Relaxed structures from a DFT study of Fe on Ga's site next to Mg on Ga's site in GaN (P63mc)

They can include metastable forms, forms that only their symmetry keeps from distorting, and reference structures, such as a clean host or a free molecule. Many lattices were held, and may come from another functional. Learned potentials proposed many of the starting structures, and made any amorphous part.

A supercell with the defect (1 Fe, 34 Ga, 1 Mg and 36 N atoms, net moment 4 μB), relaxed in r2SCAN:
72
Lattice="-7.9599 2.7574 5.1846 7.9599 -2.7574 5.1846 4.7759 8.2721 5.1846" pbc="T T T"
N -0.076 1.871 1.918
Mg 1.591 0.922 2.541
Ga -1.596 0.937 2.585
N 6.352 -1.839 4.535
N -1.593 0.918 4.545
N 4.782 0.923 4.545
N -3.17 3.675 4.529
N 0.004 3.675 4.541
N 3.189 3.68 4.542
N 1.594 0.907 4.582
Ga 4.767 -0.912 5.179
Ga 0.019 1.828 5.173
Ga 3.171 1.826 5.174
Ga 6.372 1.838 5.185
Ga -3.162 1.854 5.191
Ga -1.582 4.592 5.184
Ga 1.593 4.588 5.181
Ga 4.774 4.583 5.196
Ga 3.158 7.37 5.199
N 6.364 7.199 7.03
N 4.747 -0.923 7.137
N -3.183 1.839 7.138
N -0.004 1.84 7.141
N 3.184 1.835 7.14
N 6.363 1.852 7.135
N -4.7 4.628 7.103
N -1.572 4.6 7.136
N 1.596 4.598 7.134
N 4.765 4.572 7.139
N 7.975 4.566 7.142
N -0.001 7.365 7.148
N 3.175 7.354 7.144
Ga -1.591 0.922 7.773
Ga 1.591 0.926 7.758
Ga 4.78 0.921 7.765
Ga 7.952 0.906 7.765
Ga -3.178 3.693 7.77
Ga 0.007 3.679 7.773
Ga 3.176 3.665 7.777
Ga 6.366 3.673 7.783
Ga 9.564 3.655 7.78
Ga -4.765 6.418 7.766
Ga -1.594 6.435 7.775
Ga 1.587 6.432 7.78
Ga 4.744 6.399 7.771
Ga 7.987 6.397 7.767
Ga -0.012 9.202 7.779
N 1.59 0.893 9.73
N 0.004 3.681 9.72
N 3.186 3.678 9.725
N 6.366 3.68 9.738
N 9.548 3.675 9.734
N -1.59 6.443 9.729
N 1.592 6.435 9.733
N 4.777 6.433 9.72
N 7.952 6.434 9.717
N -3.186 9.216 9.771
N -0.004 9.211 9.764
Ga -0.026 1.845 10.377
Ga 3.211 1.84 10.377
Ga 1.593 4.588 10.373
Ga 4.774 4.596 10.376
Ga 7.955 4.598 10.371
Ga 0.001 7.343 10.382
Ga 3.185 7.356 10.365
Ga 6.365 7.368 10.368
Fe -1.596 10.104 10.383
N 1.597 4.585 12.323
N 4.783 4.622 12.336
N 3.189 7.35 12.327
N 6.363 7.351 12.331
Ga 4.781 6.449 12.965

A supercell with the defect (1 Fe, 34 Ga, 1 Mg and 36 N atoms, net moment 4 μB), relaxed in HSE06:
72
Lattice="-7.9599 2.7574 5.1846 7.9599 -2.7574 5.1846 4.7759 8.2721 5.1846" pbc="T T T"
N -0.086 1.876 1.916
Mg 1.591 0.945 2.544
Ga -1.598 0.935 2.585
N 6.352 -1.841 4.536
N -1.594 0.918 4.546
N 4.781 0.922 4.546
N -3.171 3.675 4.531
N 0.002 3.674 4.542
N 3.188 3.678 4.542
N 1.593 0.907 4.592
Ga 4.767 -0.913 5.177
Ga 0.016 1.828 5.175
Ga 3.171 1.827 5.175
Ga 6.369 1.837 5.184
Ga -3.163 1.854 5.19
Ga -1.584 4.592 5.184
Ga 1.592 4.587 5.179
Ga 4.773 4.578 5.194
Ga 3.159 7.367 5.196
N 6.365 7.206 7.04
N 4.746 -0.925 7.138
N -3.181 1.838 7.138
N -0.003 1.839 7.144
N 3.185 1.835 7.143
N 6.361 1.852 7.135
N -4.692 4.634 7.102
N -1.571 4.599 7.136
N 1.597 4.596 7.134
N 4.766 4.572 7.139
N 7.974 4.564 7.142
N 0 7.363 7.147
N 3.175 7.353 7.143
Ga -1.589 0.921 7.773
Ga 1.593 0.927 7.761
Ga 4.779 0.92 7.766
Ga 7.949 0.908 7.765
Ga -3.177 3.693 7.77
Ga 0.007 3.679 7.773
Ga 3.176 3.665 7.777
Ga 6.366 3.671 7.782
Ga 9.564 3.653 7.779
Ga -4.763 6.421 7.765
Ga -1.593 6.434 7.774
Ga 1.587 6.43 7.779
Ga 4.738 6.394 7.769
Ga 7.996 6.393 7.765
Ga -0.011 9.198 7.776
N 1.591 0.91 9.737
N 0.002 3.684 9.72
N 3.188 3.683 9.724
N 6.366 3.68 9.737
N 9.548 3.674 9.734
N -1.591 6.441 9.73
N 1.593 6.433 9.732
N 4.779 6.436 9.718
N 7.95 6.433 9.715
N -3.187 9.206 9.771
N -0.001 9.202 9.767
Ga -0.028 1.849 10.375
Ga 3.212 1.847 10.377
Ga 1.593 4.587 10.371
Ga 4.776 4.598 10.373
Ga 7.955 4.596 10.368
Ga 0.001 7.336 10.38
Ga 3.184 7.355 10.363
Ga 6.366 7.369 10.37
Fe -1.594 10.11 10.374
N 1.597 4.585 12.323
N 4.786 4.623 12.334
N 3.189 7.348 12.327
N 6.364 7.351 12.335
Ga 4.781 6.447 12.961

A supercell with the defect (1 Fe, 34 Ga, 1 Mg and 36 N atoms, net moment 4 μB), relaxed in PBEsol:
72
Lattice="-7.9599 2.7574 5.1846 7.9599 -2.7574 5.1846 4.7759 8.2721 5.1846" pbc="T T T"
N -0.081 1.872 1.914
Mg 1.592 0.909 2.534
Ga -1.598 0.937 2.586
N 6.35 -1.839 4.534
N -1.593 0.919 4.545
N 4.783 0.925 4.545
N -3.168 3.676 4.528
N 0.004 3.675 4.54
N 3.191 3.683 4.541
N 1.595 0.907 4.585
Ga 4.765 -0.91 5.179
Ga 0.019 1.828 5.173
Ga 3.171 1.828 5.173
Ga 6.372 1.84 5.186
Ga -3.161 1.857 5.194
Ga -1.582 4.593 5.185
Ga 1.593 4.589 5.181
Ga 4.776 4.588 5.198
Ga 3.156 7.372 5.202
N 6.364 7.17 7.004
N 4.745 -0.922 7.138
N -3.183 1.84 7.139
N -0.006 1.841 7.141
N 3.185 1.836 7.14
N 6.364 1.852 7.135
N -4.695 4.629 7.099
N -1.57 4.602 7.137
N 1.597 4.599 7.134
N 4.764 4.57 7.14
N 7.976 4.563 7.143
N 3.176 7.354 7.146
N 0 7.368 7.151
Ga -1.591 0.922 7.773
Ga 1.591 0.925 7.752
Ga 4.781 0.921 7.765
Ga 7.953 0.905 7.765
Ga -3.176 3.694 7.771
Ga 0.008 3.679 7.773
Ga 3.175 3.664 7.777
Ga 6.367 3.673 7.784
Ga 9.565 3.653 7.781
Ga -4.764 6.418 7.766
Ga -1.593 6.437 7.777
Ga 1.587 6.433 7.782
Ga 4.743 6.395 7.771
Ga 7.989 6.394 7.768
Ga -0.014 9.206 7.783
N 1.589 0.876 9.723
N 0.005 3.68 9.72
N 3.185 3.676 9.724
N 6.366 3.681 9.739
N 9.548 3.676 9.735
N -1.59 6.446 9.73
N 1.591 6.438 9.734
N 4.775 6.432 9.719
N 7.952 6.434 9.716
N -3.182 9.229 9.776
N -0.009 9.224 9.77
Ga -0.028 1.841 10.375
Ga 3.212 1.836 10.375
Ga 1.592 4.589 10.374
Ga 4.773 4.596 10.378
Ga 7.955 4.6 10.373
Ga -0.001 7.348 10.385
Ga 3.185 7.356 10.365
Ga 6.364 7.367 10.368
Fe -1.597 10.103 10.381
N 1.598 4.584 12.323
N 4.783 4.625 12.338
N 3.189 7.35 12.327
N 6.362 7.351 12.328
Ga 4.782 6.452 12.968

A supercell with the defect (1 Fe, 34 Ga, 1 Mg and 36 N atoms, net moment 4 μB), relaxed in RPBE:
72
Lattice="-7.9599 2.7574 5.1846 7.9599 -2.7574 5.1846 4.7759 8.2721 5.1846" pbc="T T T"
N -0.068 1.864 1.919
Mg 1.592 0.906 2.533
Ga -1.595 0.937 2.586
N 6.352 -1.838 4.534
N -1.593 0.918 4.545
N 4.783 0.925 4.545
N -3.169 3.677 4.527
N 0.004 3.675 4.54
N 3.19 3.682 4.541
N 1.595 0.905 4.569
Ga 4.766 -0.91 5.18
Ga 0.022 1.826 5.168
Ga 3.169 1.827 5.169
Ga 6.372 1.84 5.186
Ga -3.159 1.858 5.193
Ga -1.582 4.593 5.184
Ga 1.593 4.589 5.18
Ga 4.775 4.587 5.197
Ga 3.155 7.373 5.202
N 6.364 7.189 7.017
N 4.748 -0.923 7.138
N -3.183 1.841 7.139
N -0.005 1.841 7.138
N 3.185 1.835 7.136
N 6.366 1.851 7.135
N -4.708 4.621 7.104
N -1.573 4.601 7.136
N 1.596 4.599 7.134
N 4.765 4.571 7.14
N 7.976 4.565 7.144
N 3.175 7.355 7.147
N -0.001 7.368 7.152
Ga -1.59 0.922 7.773
Ga 1.591 0.926 7.752
Ga 4.782 0.922 7.764
Ga 7.955 0.901 7.765
Ga -3.18 3.694 7.771
Ga 0.007 3.678 7.772
Ga 3.175 3.664 7.777
Ga 6.368 3.673 7.785
Ga 9.565 3.654 7.782
Ga -4.767 6.414 7.766
Ga -1.594 6.436 7.776
Ga 1.586 6.433 7.782
Ga 4.743 6.398 7.772
Ga 7.989 6.397 7.769
Ga -0.013 9.206 7.783
N 1.59 0.883 9.722
N 0.005 3.679 9.719
N 3.185 3.676 9.725
N 6.366 3.681 9.74
N 9.547 3.676 9.735
N -1.589 6.446 9.73
N 1.591 6.437 9.734
N 4.776 6.432 9.72
N 7.952 6.435 9.717
N -3.185 9.226 9.776
N -0.006 9.222 9.77
Ga -0.025 1.841 10.377
Ga 3.21 1.836 10.377
Ga 1.592 4.589 10.374
Ga 4.773 4.596 10.379
Ga 7.954 4.6 10.374
Ga -0.001 7.348 10.385
Ga 3.185 7.356 10.366
Ga 6.364 7.368 10.367
Fe -1.597 10.106 10.383
N 1.597 4.584 12.323
N 4.781 4.623 12.339
N 3.188 7.35 12.328
N 6.362 7.351 12.328
Ga 4.781 6.451 12.969
